Calculated properties

| formula | system | functional | remark | smallest r(O–Al) to a substrate atom [Å] | max. O-Al bond length (adsorbate-substrate) [Å] | vertical offset Δz from the highest non-H atom of the pre-adsorption surface [Å] |
|---|---|---|---|---|---|---|
| bare Al(111) surface | O atom (bonded to 3 Al of the surface) of reacted NO (split into N (on Al) and O (on Al)), coverage 0.91 per nm² | r²SCAN+rVV10 | other products may be lower | 1.82 | 1.83 | 0.8 |